{"formula": "WFe2Ni", "sg": "P4/mmm, no. 123", "case": "P = 2.5 GPa", "xc": "SOGGA", "remark": "without LO-TO splitting", "highest phonon wavenumber at q = 0 (without LO–TO splitting) [cm^-1]": 280}
{"formula": "ScAlN2", "sg": "P4/mmm", "case": "+1.2% biaxial strain in the (001) plane", "xc": "r2SCAN", "wavenumber of the lowest-lying optical phonon at the Brillouin zone centre (negative if imaginary) [cm^-1]": 61.03}
{"formula": "CsAgPo", "sg": "P4/nmm, no. 129", "xc": "PET-MAD-S 1.6 (machine-learned potential)", "isotropic shear modulus μ (Hill approximation) [GPa]": 8.29, "Hill Young's modulus EH [GPa]": 21.73, "elastic stiffness c11 [GPa]": 34.53, "elastic stiffness c12 [GPa]": 8.37, "elastic stiffness c13 [GPa]": 14.28, "elastic stiffness c33 [GPa]": 29.49}
{"formula": "SrLa2Hg3", "sg": "P4/mmm, no. 123", "case": "+3% [100]/[001] shear strain", "xc": "PBEsol", "N(E) within ~0.2 eV of EF [states/eV per atom]": 0.999, "E(ε) − E(0) [meV/atom]": 2.042, "shear stress component [GPa]": 0.747}
{"formula": "MgZrF6", "sg": "R-3", "xc": "PET-MAD-S 1.6 (machine-learned potential)", "remark": "without LO-TO splitting", "highest phonon wavenumber at q = 0 (without LO–TO splitting) [cm^-1]": 622}
{"formula": "NiAuBi3", "sg": "P21/m", "case": "+6.75% shear strain between [010] and [001]", "xc": "PBEsol", "remark": "without LO-TO splitting", "highest phonon wavenumber at q = 0 (without LO–TO splitting) [cm^-1]": 214}
{"formula": "Rb2KTeH", "sg": "P4/mmm", "xc": "LDA", "ΔHf [eV/atom]": -0.7}
{"formula": "RbAg3Te2", "sg": "P-3m1, no. 164", "xc": "WC", "remark": "doubtful: it relaxed to a cell whose proportions differ from the given one's by over 8%", "ΔHf [eV/atom]": -0.2}
{"formula": "Mg4Cl3FAt4", "sg": "I-42m, no. 121", "xc": "BEEF-vdW", "ΔHf [eV/atom]": -1.4}
{"formula": "TaNb6Zn", "sg": "Pm-3, no. 200", "xc": "r2SCAN", "remark": "doubtful", "resistivity ρ at 300 K [uOhm cm]": 122}
{"formula": "RbCs2Bi", "sg": "Fm-3m", "xc": "HSE06", "mass per unit volume [g/cm^3]": 4.572, "average nearest-neighbor distance [Å]": 4.043, "lattice parameter along the a axis [Å]": 9.337, "average of the 8 shortest interatomic distances from the Cs site [Å]": 4.043}
{"formula": "Ga2AlNP2", "sg": "I-4m2", "case": "+3% uniaxial strain along [001]", "xc": "r2SCAN+rVV10", "E(ε) − E(0) [meV/atom]": 5.634, "σ (uniaxial, tension positive) [GPa]": 3.673}
{"formula": "Y4PdZn2Al", "sg": "R-3m, no. 166", "xc": "PBEsol", "N(E) within ~0.2 eV of EF [states/eV per atom]": 0.626, "isotropic shear modulus μ (Hill approximation) [GPa]": 34.59, "Hill Young's modulus EH [GPa]": 89.86, "elastic stiffness c11 [GPa]": 124.5, "elastic stiffness c12 [GPa]": 55.59, "elastic stiffness c13 [GPa]": 41.74}
{"formula": "NiAs-type MgSe", "xc": "SevenNet-l3i5 (machine-learned potential)", "volume per atom [Å3/atom]": 21}
{"formula": "Mg2Hg2ZnS5", "sg": "R3m, no. 160", "case": "(11-20) plane strained biaxially by -1.5%", "xc": "HSE06", "calculated lowest direct band-gap energy E_dir [eV]": 1.492, "E(ε) − E(0) [meV/atom]": 3.237, "average in-plane stress (tensile positive) [GPa]": -1.466}
{"formula": "In4N3P", "sg": "P3m1", "xc": "PBEsol", "ΔHf [eV/atom]": 0.1}